DFT results

| compound | symmetry | case | method | remark | result | lab value |
|---|---|---|---|---|---|---|
| KCrS2 | R-3m | (11-20) surface, 7.2 Å film | DFT-PBEsol | - | largest spin moment on one atom 2.680 μB | - |
| PdPtSi(100) surface | I4̄m2, #119 | 10.1 Å film | DFT-r2SCAN | - | density of states within about 0.2 eV of the Fermi level 0.332 states/eV per atom | - |
| Ag | Fm-3m | (111) surface, 9.4 Å film | PBE+D3(BJ) | - | computed band gap 0.0 eV | bulk Ag (Fm-3m): band gap = 0 eV (a metal, no gap) |
| Zn₅S₂Se₂Te(112̄0) surface | R3m, #160 | 4.0 Å film | DFT-PBEsol | - | mean distance to the nearest neighbour 2.324 Å; distance between the film's outermost nuclei 2.946 Å; shortest distance between two atoms 2.238 Å | - |
| bismuth(III) telluride | R3̄m, #166 | - | PBE+D3(BJ) | - | formation energy -0.2 eV per atom | formation enthalpy = -77.38 kJ/mol (273 K, metal solution calorimetry) |
| Nb₂Hf₄C₃N₃ | Pm, #6 | - | r2SCAN+rVV10 | doubtful: it includes the strain energy of another functional's geometry | formation energy -1.5 eV per atom | - |
| PbCdSeTe | R3m | - | DFT-r2SCAN | - | hole mass (harmonic mean over directions) 0.478 m_e | - |
| PbSnCs₂Cl₃Br₃ | Pm, #6 | - | SCAN | doubtful: it includes the strain energy of another functional's geometry | energy of mixing from Cs2Pb2Cl3Br3 and Cs2Sn2Cl3Br3 in the Amm2 structure 3.228 meV/atom | - |
| Mo₂W₂S₅Se₃ | P3m1, #156 | antimony on the sulfur site (site 4 of 5), 1 in 15 | DFT (LDA) | doubtful: it includes the strain energy of another functional's geometry | substitution energy 2.8 eV | - |
| chromium(III) borate | R3̄c, #167 | chlorine on the oxygen site, 16.7% Cl | DFT-PBEsol | - | net spin moment of the cell 7 μB; largest spin moment on one atom 3.254 μB | - |
| matlockite-type SrFCl | - | selenium on the chlorine site, 1 in 8 | DFT-r2SCAN | - | net spin moment of the cell 0.998 μB; largest spin moment on one atom 0.505 μB | - |
| GeSiO₄ | P2₁, #4 | neutral fluorine interstitial, 24-atom cell | DFT-PBE | - | net spin moment of the cell 1 μB; largest spin moment on one atom 0.509 μB | - |
| GeSi₃O₈(100) surface | Cmmm, #65 | 9.1 Å film | DFT-r2SCAN | - | computed band gap 3.5 eV | - |
| InScN₂(110) surface | P4/mmm, #123 | 6.8 Å film | DFT-PBE | doubtful: it includes the strain energy of another functional's geometry | surface energy 0.8 J/m² | - |
| HfTiS4 | Pc | (010) surface, 6.2 Å film | DFT-r2SCAN | - | electron affinity 5.4 eV | - |
| MgRuSn4 | I4/mcm | Zn substituting for Mg, 1 in 4 | rVV10 | doubtful | density of states within about 0.4 eV of the Fermi level 0.248 states/eV per atom | - |
| SiGe3O8 | P3m1 | - | DFT-PBEsol | - | volume 20 Å³ per atom | - |
| Ti₂ZrHfO₈ | P2, #3 | - | DFT-HSE06 | - | computed band gap 4.4 eV | - |
| MoWTe₄ | P6̄m2, #187 | neutral tellurium-site vacancy (next to 3 W), 24-atom cell | optB88-vdW | - | computed gap between filled and empty levels 0.143 eV | - |
| osmium disulfide | Pnnm, #58 | - | DFT-r2SCAN | - | lattice constant a 4.559 Å; lattice constant b 5.659 Å; lattice constant c 3.624 Å; density 9.034 g/cm³; mean distance to the nearest neighbour 2.325 Å; shortest distance between two atoms 2.318 Å | OsS2 (cubic, Pa-3): density = 9.47 g/cm³ |
| Th₃Na(111) surface | Pm3̄m, #221 | 5.7 Å film | r2SCAN+SOC | - | density of states within about 0.2 eV of the Fermi level 1.528 states/eV per atom | - |
| FeB-type lanthanum monosilicide(010) surface | - | 4.0 Å film | DFT-r2SCAN | - | electron affinity 2.2 eV | - |
| CdI2-type magnesium iodide | P3̄m1, #164 | selenium on the iodine site, 1 in 18 | PBE+D3(BJ) | - | computed widest gap near the Fermi level 3.067 eV; computed gap between filled and empty levels 0.374 eV | - |
| InTe | - | sheet | DFT-r2SCAN | - | ionization energy 5.6 eV | - |
| SnCdS₂ | R3m, #160 | sheet, 3 layers | rev-vdW-DF2 | - | cleavage energy 0.3 J/m² | - |
| CSi3 | R-3 | - | GFN1-xTB (tight binding) | - | density of states within about 0.4 eV of the Fermi level 0.239 states/eV per atom | - |
| Zr₃ScN | Cmcm, #63 | - | DFT-PBE | - | formation energy -0.8 eV per atom | - |
| MoW | Cmme, #67 | - | DFT (LDA) | - | computed band gap 0.0 eV | - |
| Si₅Ge₃ | P1, #1 | - | PET-OMAD-S (machine-learned potential) | - | formation energy 0.1 eV per atom | - |
| Ga₂NP | Pmn2₁, #31 | - | DFT-PBE | doubtful: it includes the strain energy of another functional's geometry | formation energy -0.3 eV per atom | - |
| rock-salt zirconium mononitride(001) surface | Fm3̄m, #225 | 11.4 Å film | DFT (LDA) | doubtful: it includes the strain energy of another functional's geometry | surface energy 1.8 J/m² | - |
| ζ′-SnAu₅ | - | - | WC | - | density of states within about 0.4 eV of the Fermi level 0.290 states/eV per atom | - |